Calculated properties

| Formula | Symmetry | System | Functional | Remark | Result |
|---|---|---|---|---|---|
| Si$_3$Ge$_2$C$_3$ | Cmm2 | -1.5% biaxial strain in the (001) plane | PET-MAD-S 1.6 (machine-learned potential) | - | atomic volume 13.1 Å3/atom |
| BaNb$_2$V$_2$O$_{11}$ | R-3m | - | DFT (PBE) | - | lattice parameter along the a axis 5.600 Å; lattice constant c 28.61 Å; crystallographic density D$_x$ 3.854 g/cm3; mean nearest-neighbour (NN) spacing 1.846 Å |
| Ba2ZrSnO6 | P4/mmm | - | rigid-ion Morse (force field) | - | elastic stiffness c44 89.47 GPa |
| WSnS4 | P3m1 | - | DFT (LDA) | doubtful: it includes the strain energy of another functional's geometry | formation energy -0.48 eV atom⁻¹ |
| Fe5NiTe6 | P-3m1 | - | WC | - | net spin moment 0.79 μB/atom |
| Mn3O4 | I41/amd | -0.75% uniaxial strain along [001] | MACE-MPA-0 (machine-learned potential) | not the ground state | E$_{strain}$ 0.151 meV/atom; σ (uniaxial, tension positive) -0.536 GPa |
| Hf$_3$MoN$_2$ | Amm2 | - | DFT (PBEsol) | doubtful: it includes the strain energy of another functional's geometry | formation energy -1.14 eV atom⁻¹ |
| Pb₃SSeTe | #156 | - | DFT (LDA) | - | frequency of the lowest Γ-point optical mode (negative values denote imaginary frequencies) 51.69 cm^-1 |
| ZnSiO$_3$ (zinc metasilicate) | C2/m | -1.6% biaxial strain in the (010) plane | vdW-DF2 | - | E$_{strain}$ 6.415 meV/atom; average in-plane normal stress (+ tensile, − compressive) -5.989 GPa |
| TiV$_2$TaO$_8$ | Pm | - | MACE-MPA-0 (machine-learned potential) | - | frequency of the lowest Γ-point optical mode (negative values denote imaginary frequencies) 23.15 cm^-1 |
| Sr$_2$BiNbO$_6$ | I4/m | - | DFT (PBE) | doubtful: it includes the strain energy of another functional's geometry | formation energy -2.41 eV atom⁻¹ |
| MoGe$_3$ | Pm-3n | - | PET-OMat-S (machine-learned potential) | - | frequency of the lowest Γ-point optical mode (negative values denote imaginary frequencies) 82.98 cm^-1 |